{"formula": "Cu2InSn", "sg": "Pmm2", "xc": "DFT (r2SCAN)", "optical dielectric constant (real part, 633 nm)": -19, "imaginary part of the dielectric function at 633 nm": 20}
{"formula": "Ag1 Mg6 Rh2", "sg": "#164", "xc": "DFT (r2SCAN)", "optical dielectric constant (real part, 633 nm)": -4.5, "imaginary part of the dielectric function at 633 nm": 11}
{"formula": "Ag1 Sb3", "sg": "#166", "xc": "r2SCAN+rVV10", "optical dielectric constant (real part, 633 nm)": -31, "imaginary part of the dielectric function at 633 nm": 28}
{"formula": "In1 Se4 Ta2", "sg": "#44", "xc": "r2SCAN+rVV10", "optical dielectric constant (real part, 633 nm)": 9.8, "imaginary part of the dielectric function at 633 nm": 6.4}
{"formula": "Au6 Ca1 Cu6", "sg": "#71", "xc": "DFT (r2SCAN)", "optical dielectric constant (real part, 633 nm)": -11, "imaginary part of the dielectric function at 633 nm": 10}
{"formula": "In1 Pd8 Sn2", "sg": "#12", "xc": "DFT (r2SCAN)", "optical dielectric constant (real part, 633 nm)": -5.5, "imaginary part of the dielectric function at 633 nm": 15}
{"formula": "Al1 In1 Mg1 Y1", "sg": "#47", "xc": "DFT (r2SCAN)", "optical dielectric constant (real part, 633 nm)": 0.00, "imaginary part of the dielectric function at 633 nm": 31}
{"formula": "Al12 Ru1 Y4", "sg": "#229", "xc": "DFT (r2SCAN)", "optical dielectric constant (real part, 633 nm)": 1.7, "imaginary part of the dielectric function at 633 nm": 23}
{"formula": "Ge2 In1 Y2", "sg": "#65", "xc": "DFT (r2SCAN)", "optical dielectric constant (real part, 633 nm)": -2.2, "imaginary part of the dielectric function at 633 nm": 26}
{"formula": "YNi3Ga2", "sg": "Cmmm", "xc": "DFT (r2SCAN)", "optical dielectric constant (real part, 633 nm)": -6.3, "imaginary part of the dielectric function at 633 nm": 13}
{"formula": "Al1 Pd1 Ru1 Sc1", "sg": "#99", "xc": "DFT (r2SCAN)", "optical dielectric constant (real part, 633 nm)": -2.9, "imaginary part of the dielectric function at 633 nm": 17}
{"formula": "Au3 Mg4 Pd2", "sg": "#12", "xc": "DFT (r2SCAN)", "optical dielectric constant (real part, 633 nm)": -15, "imaginary part of the dielectric function at 633 nm": 7.7}
{"formula": "Hf3 Ru2 Zn1", "sg": "#123", "xc": "DFT (r2SCAN)", "optical dielectric constant (real part, 633 nm)": 1.3, "imaginary part of the dielectric function at 633 nm": 26}
{"formula": "B2 In1 Ti2", "sg": "#65", "xc": "DFT (r2SCAN)", "optical dielectric constant (real part, 633 nm)": 4.6, "imaginary part of the dielectric function at 633 nm": 18}
{"formula": "Al2 Ir3 Sr1", "sg": "#191", "xc": "DFT (r2SCAN)", "optical dielectric constant (real part, 633 nm)": -14, "imaginary part of the dielectric function at 633 nm": 12}
{"formula": "Au1 Bi1 C2 Hf4", "sg": "#187", "xc": "DFT (r2SCAN)", "optical dielectric constant (real part, 633 nm)": -3.0, "imaginary part of the dielectric function at 633 nm": 18}
{"formula": "Fe1 Mg1 Sc2", "sg": "#123", "xc": "DFT (r2SCAN)", "optical dielectric constant (real part, 633 nm)": -0.62, "imaginary part of the dielectric function at 633 nm": 18}
{"formula": "Ga2 Ru1 Y1", "sg": "#11", "xc": "DFT (r2SCAN)", "optical dielectric constant (real part, 633 nm)": 1.5, "imaginary part of the dielectric function at 633 nm": 19}
{"formula": "Ag6 Pd1 Pt2", "sg": "#12", "xc": "DFT (r2SCAN)", "optical dielectric constant (real part, 633 nm)": -3.9, "imaginary part of the dielectric function at 633 nm": 17}
{"formula": "B2 YZn", "sg": "Pm-3m", "xc": "DFT (r2SCAN)", "optical dielectric constant (real part, 633 nm)": 3.6, "imaginary part of the dielectric function at 633 nm": 18}
{"formula": "Ag5SbSe5", "sg": "C2/m", "xc": "DFT (r2SCAN)", "optical dielectric constant (real part, 633 nm)": 6.9, "imaginary part of the dielectric function at 633 nm": 9.0}
{"formula": "La4 Rh3 Zn1", "sg": "#25", "xc": "DFT (r2SCAN)", "optical dielectric constant (real part, 633 nm)": 0.32, "imaginary part of the dielectric function at 633 nm": 22}
{"formula": "Ba1 Mg3 Zn2", "sg": "#191", "xc": "DFT (r2SCAN)", "optical dielectric constant (real part, 633 nm)": -14, "imaginary part of the dielectric function at 633 nm": 12}
{"formula": "Sc2 Se4 Y1", "sg": "#63", "xc": "DFT (r2SCAN)", "optical dielectric constant (real part, 633 nm)": 5.9, "imaginary part of the dielectric function at 633 nm": 0.95}